Simulation summary

1. monoclinic ordered Mg0.5Cd0.5Cl (C2/m): PET-OMat-S (machine-learned potential) (remark: doubtful: it includes the strain energy of another functional's geometry) structural energy difference relative to the R-3m form -1.69 meV per atom
2. monoclinic ordered MoTe1.25S0.75 (Cm): rVV10 mean atomic volume 24 A^3/atom
3. C28H26Sn2 (P-1): DFT-LDA (remark: doubtful: it includes the strain energy of another functional's geometry) ΔH_f 0.1 eV per atom
4. orthorhombic NiAg (Pmma): MACE-MPA-0 (machine-learned potential) bulk elastic modulus 114 GPa
5. TiIr (P4/mmm): PBEsol+DMFT long-time d-shell moment in the paramagnet (maximum over sites) 0.148 μ_B, maximum short-time (τ = 0) d-shell moment 1.574 μ_B, m*/m_band 1.124
6. monoclinic In2Si2O7 (C2/m), -3% biaxial strain in the (010) plane: DFT (r2SCAN) calculated minimum direct band gap 3.614 eV
7. tetragonal Mn2NiMg3 (P4/mmm): LAK density of states within about 0.2 eV of the Fermi energy 0.530 states/eV per atom, DOS spin polarization near E_F -34.77 %, highest spin moment of any atom 3.904 μ_B
8. V5Ga4 (I4/mmm), +2.25% biaxial strain in the (001) plane, other dimensions held: DFT (r2SCAN) calculated bandgap energy 0.0 eV
9. Ba2Li6In (P-3m1), +3% uniaxial strain along [0001], other dimensions held: DFT (r2SCAN) (remark: doubtful: the k-mesh, or the interpolation on it, may be too coarse) density of states within about 0.2 eV of the Fermi energy 0.506 states/eV per atom
10. orthorhombic ErCoAlGa (Cmc2_1): DFT (PBEsol) magnetization M 0.7 μ_B/atom
11. monoclinic ordered TaTe1.25S0.75 (Cm): DFT (r2SCAN) (remark: doubtful: it includes the strain energy of another functional's geometry) ΔH_f -0.7 eV per atom
12. Be2SnGePAs3 (P1), at 1.5 GPa: GLLB-SC calculated bandgap energy 1.2 eV
13. monoclinic Mg2Cd2HgTe5 (Cm): TPSS calculated bandgap energy 1.1 eV
14. trigonal Ga4Al2As3Sb3 (P3m1), -1.5% biaxial strain in the (0001) plane: PBEsol+D3(BJ) calculated bandgap energy 0.0 eV
15. cubic CrIr3 (Pm-3m): hybrid DFT (HSE06) (remark: doubtful: it includes the strain energy of another functional's geometry) ΔH_f -0.2 eV per atom
16. tetragonal ordered MgSe0.5S0.5 (P-4m2), -1% uniaxial strain along [100]: hybrid DFT (HSE06) (remark: doubtful) hole effective mass (harmonic mean over directions) 0.645 mₑ